First-principles data

formula, space group, case, measured, theory, ionization energy [eV]
periclase (magnesia), -, "(110) surface plane, 18.0-Å-thick slab", MgO (Fm-3m): ionisation energy 6.7 eV (MIES), DFT-LDA, 4.60
Mg2CdZnS4(11-20) surface, R-3m, 3.7-Å-thick slab, -, DFT (PBEsol), 6.36
niobium mononitride(110) surface, I41md, 7.1-Å-thick slab, -, DFT (PBEsol), 2.84
Ga2NAs(11-20) surface, P3m1, 3.6-Å-thick slab, -, PBEsol+D3(BJ), 5.34
β-silicon carbide(110) surface, -, 6.2 Å layer with hydrogen surface passivation, -, DFT (PBEsol), 5.15
Sr2MgWO6, I4/m, "(100) surface, 5.5 Å film", -, r2SCAN meta-GGA, 5.00
A-type yttrium(III) oxide(0001) surface, P-3m1, 5.8-Å-thick slab, -, r2SCAN meta-GGA, 6.67
Tl2O, -, sheet, -, DFT-LDA, 4.94